Simulation summary

CaFeO14P4V in P1, no. 1 / r2SCAN+U / Weiss temperature -15 K